DFT results

PBEsol gives Pt$_{4}$NiPd$_{3}$Si$_{8}$ [Pm, no. 6] an average bond length from Ni to its 10 closest atoms of 2.572 Å and an average bond length from Pd to its 10 closest atoms of 2.648 Å.